Calculated properties

r2SCAN+rVV10 with HSE06 band edges predicts that BaBr2(001) [Pnma] grown on WSe2(0001) [P6_3/mmc] has a valence band offset of BaBr2 with respect to WSe2 of -1.32 eV and a conduction band offset of BaBr2 with respect to WSe2 of 2.46 eV.

HSE06 + SOC gives In0.125Al0.25Ga0.625As/GaAs, coherently strained to (110)-oriented In0.125Al0.25Ga0.625As a conduction band offset of GaAs with respect to In0.125Al0.25Ga0.625As of -0.161 eV, a valence band offset of In0.125Al0.25Ga0.625As with respect to GaAs of -0.151 eV, a calculated band gap of In0.125Al0.25Ga0.625As of 1.43 eV and a calculated band gap of GaAs of 1.12 eV.

r2SCAN+rVV10 with HSE06 band edges gives TlBr(110) [Pm-3m] grown on La2SiO5(010) [P2_1/c] a valence band offset of TlBr with respect to La2SiO5 of 1.58 eV and a conduction band offset of TlBr with respect to La2SiO5 of -2.81 eV.

r2SCAN+rVV10 gives MoP2(010) [Cmc2_1] deposited on MgSe2(100) [Pa-3] a minimum interfacial distance of 2.35 Å and an interface dipole barrier of 0.143 eV.

r²SCAN predicts that ZnAs (Pbca) has a modulus of rigidity (G) of 44 GPa and a Young's modulus of 111 GPa.

r2SCAN+rVV10 gives SrSe(100) [Fm-3m] deposited on ZnSe(110) [F-43m] an ideal work of separation (W_sep) of 0.323 J/m², a minimum interfacial distance of 2.51 Å and an interface dipole barrier of -1.28 eV.

r2SCAN+rVV10 gives I4/mcm Fe2B(101) on R3m GeTe(11-20) (remark: this method failed a lab check: work of separation) an ideal work of separation (W_sep) of 1.86 J/m².

r2SCAN+rVV10 gives an Ag(111) coating on BaF2(110) (fluorite type) (remark: this method failed a lab check: a work of adhesion's change between two substrates) a separation work of 0.360 J/m², an adhesion work (no more than twice the surface energy of the metal) of 0.365 J/m² and a contact angle (CA) of 135 °.

r2SCAN+rVV10 gives Al(110) [Fm-3m] deposited on ThCu2P2(0001) [P-3m1] a minimum interfacial distance of 2.42 Å and an interface dipole barrier of -0.115 eV.

r2SCAN+rVV10 gives Pd5B2(201) [C2/c] deposited on Ag(111) [Fm-3m] an ideal work of separation (W_sep) of 2.59 J/m², a minimum interfacial distance of 2.40 Å and a work function difference (Pd5B2 minus Ag) of 0.355 eV.

r2SCAN+rVV10 predicts that PtSb(10-11) [P6_3/mmc] deposited on Bi(0001) [R-3m] has an ideal work of separation (W_sep) of 1.10 J/m², a minimum interfacial distance of 2.79 Å and a work function difference (PtSb minus Bi) of 0.884 eV.

r²SCAN gives MnFeGa(201) (Pnma) an E_surf of 1.69 J/m².

r²SCAN predicts that the (10-10) surface of Y5Pb3 (P63/mcm) has an E_surf of 1.07 J/m².

r2SCAN+rVV10 with HSE06 band edges gives SrZrO3(100) [Pm-3m] grown on ZrSiO4(110) [I4_1/amd] a valence band offset of SrZrO3 with respect to ZrSiO4 of 1.32 eV and a conduction band offset of SrZrO3 with respect to ZrSiO4 of -0.319 eV.

r2SCAN+rVV10 with HSE06 band edges gives BAs(111)B [F-43m] grown on RbTmS2(0001) [R-3m] (remark: 4f levels left out) a valence band offset of BAs with respect to RbTmS2 of 0.462 eV and a conduction band offset of BAs with respect to RbTmS2 of -0.967 eV.

r²SCAN gives TiTaC2 (R-3m) a bulk modulus K of 298 GPa.

r2SCAN+rVV10 gives Pnma PbCl2(100) on Pm-3m BaSnO3(100) an ideal work of separation (W_sep) of 0.591 J/m², a minimum interfacial distance of 2.38 Å and an interface dipole barrier of 1.61 eV.

r2SCAN+rVV10 with HSE06 band edges predicts that Ta(100) [Im-3m] on a BaTe(100) [Fm-3m] substrate (remark: this method failed a lab check: a barrier's change between two metals on one substrate) has an Ec − EF at the interface of 0.116 eV and an EF − Ev at the interface of 1.93 eV.

r2SCAN+rVV10 with HSE06 band edges predicts that CaGa2As2(10-14) [R-3m] grown on Al2O3(0001) [R-3c] has a valence band offset of CaGa2As2 with respect to Al2O3 of 5.43 eV and a conduction band offset of CaGa2As2 with respect to Al2O3 of -2.36 eV.

r2SCAN+rVV10 gives Fm-3m NiSi2(110) on F-43m GaP(110) (remark: this method failed a lab check: work of separation) an ideal work of separation (W_sep) of 1.57 J/m².

r2SCAN+rVV10 with HSE06 band edges gives BN(0001) [P6_3/mmc] grown on LaSeF(0001) [P6_3/mmc] a valence band offset of BN with respect to LaSeF of -1.88 eV and a conduction band offset of BN with respect to LaSeF of 1.19 eV.

r2SCAN+rVV10 with HSE06 band edges gives 1L WSe2 in contact with Au(111) (remark: this method failed a lab check: a barrier's change between two contacts, against spectra) an Ec − EF at the interface of 0.925 eV and an EF − Ev at the interface of 0.824 eV.

a dielectric-dependent hybrid + SOC predicts that β-In0.25Ga1.75O3/β-Al0.25Ga1.75O3 on β-In0.25Ga1.75O3(001) (remark: this method failed a lab check: barrier for holes) has a valence band offset of β-In0.25Ga1.75O3 with respect to β-Al0.25Ga1.75O3 of -0.0648 eV.

r2SCAN+rVV10 with HSE06 band edges gives 1L GaTe in contact with ZrSiSe (remark: this method failed a lab check: a barrier's change between two contacts, against spectra) an Ec − EF at the interface of 1.34 eV and an EF − Ev at the interface of 0.779 eV.